First-principles data

## Hf$_2$IrAl$_3$ (P6$_3$/mmc), gap: HSE06
PBEsol, with independent particles results
layer thickness d (OD = 3, λ = 193 nm): 45 nm
refractive index n of the film at 193 nm: 1.99
thin-film extinction coefficient (k) at λ = 193 nm: 2.33

## Re$_2$AgB$_3$ (P-3m1), gap: HSE06
PBEsol, with independent particles results
layer thickness d (OD = 3, λ = 193 nm): 48 nm
refractive index n of the film at 193 nm: 1.95
thin-film extinction coefficient (k) at λ = 193 nm: 2.19

## Sc$_3$TiRh$_4$AsTe$_3$ (P-42m), gap: HSE06
r2SCAN with the gap of HSE06, with independent particles results
layer thickness d (OD = 3, λ = 193 nm): 52 nm
refractive index n of the film at 193 nm: 2.04
thin-film extinction coefficient (k) at λ = 193 nm: 2.04

## Ga3Al7Se15 (Cm), gap: HSE06
r2SCAN with the gap of HSE06, with independent particles results
layer thickness d (OD = 3, λ = 193 nm): 80 nm
refractive index n of the film at 193 nm: 2.17
thin-film extinction coefficient (k) at λ = 193 nm: 1.30

## PtIrO$_2$ (R-3m), gap: HSE06
r2SCAN, with independent particles results
layer thickness d (OD = 3, λ = 193 nm): 219 nm
refractive index n of the film at 193 nm: 1.59
thin-film extinction coefficient (k) at λ = 193 nm: 0.49

## Hf$_2$Zr$_2$C$_3$Cl$_2$ (P-3m1), gap: HSE06
r2SCAN+D4, with independent particles results
layer thickness d (OD = 3, λ = 193 nm): 80 nm
refractive index n of the film at 193 nm: 2.17
thin-film extinction coefficient (k) at λ = 193 nm: 1.31

## BaOs$_4$B$_4$ (P4$_2$/n), gap: HSE06
r2SCAN, with independent particles results
layer thickness d (OD = 3, λ = 193 nm): 57 nm
refractive index n of the film at 193 nm: 1.75
thin-film extinction coefficient (k) at λ = 193 nm: 1.87

## BiAuO$_2$ (P2$_1$/m), gap: HSE06
r2SCAN with the gap of HSE06, with independent particles results
layer thickness d (OD = 3, λ = 193 nm): 67 nm
refractive index n of the film at 193 nm: 2.15
thin-film extinction coefficient (k) at λ = 193 nm: 1.56

## Mo$_4$Al$_3$Ge$_5$ (P1), gap: HSE06
r2SCAN, with independent particles results
layer thickness d (OD = 3, λ = 193 nm): 30 nm
refractive index n of the film at 193 nm: 2.25
thin-film extinction coefficient (k) at λ = 193 nm: 3.40

## Au$_3$Si$_4$P$_4$H (R3m), gap: HSE06
r2SCAN with the gap of HSE06, with independent particles results
layer thickness d (OD = 3, λ = 193 nm): 45 nm
refractive index n of the film at 193 nm: 1.90
thin-film extinction coefficient (k) at λ = 193 nm: 2.36

## Hg$_2$Zn$_5$Se$_5$ (Pm), gap: HSE06
r2SCAN+rVV10, with independent particles results
layer thickness d (OD = 3, λ = 193 nm): 50 nm
refractive index n of the film at 193 nm: 1.82
thin-film extinction coefficient (k) at λ = 193 nm: 2.12

## KTaSb2O6 (Pa-3), gap: HSE06
r2SCAN with the gap of HSE06, with independent particles results
layer thickness d (OD = 3, λ = 193 nm): 88 nm
refractive index n of the film at 193 nm: 2.09
thin-film extinction coefficient (k) at λ = 193 nm: 1.19